Hf4BN3 (space group Pm-3m, #221), neutral boron vacancy (V_B), calculated in a cell of 32 atoms | SG4 | density of states within about 0.4 eV of the Fermi level 0.278 states/eV per atom
Ta5Mo2 (space group R-3m, #166) | rev-vdW-DF2 | density of states within about 0.4 eV of the Fermi level 0.952 states/eV per atom
Cu3SbSe4 (space group P-43m, #215), neutral antimony-on-selenium antisite (Sb_Se), calculated in a cell of 32 atoms | HSE06 hybrid DFT | density of states within about 0.4 eV of the Fermi level 0.246 states/eV per atom
Cs2PdCuCl6 (space group I4/mmm, #139) | DFT (PBEsol) | density of states within about 0.4 eV of the Fermi level 0.216 states/eV per atom
Ti2WTa2C5 (space group R3m, #160) | v2-sregTM | density of states within about 0.4 eV of the Fermi level 0.307 states/eV per atom
β-Nb2C, arsenic on the niobium site (As_Nb), 1 out of 18 | DFT (PBEsol) | density of states within about 0.4 eV of the Fermi level 0.469 states/eV per atom
Y3Co2Sn3 (space group P-1, #2) | r²SCAN+SOC | density of states within about 0.4 eV of the Fermi level 0.608 states/eV per atom
USb (space group Fm-3m), Zr substituting for U, 1 in 16 | DFT-LDA | density of states within about 0.4 eV of the Fermi level 3.364 states/eV per atom | spin polarisation near the Fermi level 80.01 % | net spin moment of the cell 37.65 μB | largest spin moment on one atom 2.193 μB
Ti3ZnCN (space group P-3m1, #164) | MS-PBEl | density of states within about 0.4 eV of the Fermi level 0.438 states/eV per atom
SrMgZnGa2 (space group I-4m2, #119), aluminum on the gallium site (Al_Ga), 10% Al doping | DFT (PBEsol) | density of states within about 0.4 eV of the Fermi level 0.421 states/eV per atom
Sr5BiAs2 (space group Fmmm, #69), nickel on the arsenic site (Ni_As), 1 out of 8 | HSE06 hybrid DFT | density of states within about 0.4 eV of the Fermi level 0.107 states/eV per atom | spin polarisation near the Fermi level 24.63 % | net spin moment of the cell 0.997 μB | largest spin moment on one atom 0.207 μB
Mg3IrZn8 (space group P3m1, #156), neutral zinc vacancy (V_Zn) (site 3 of 4), calculated in a cell of 36 atoms | DFT-LDA | density of states within about 0.4 eV of the Fermi level 0.258 states/eV per atom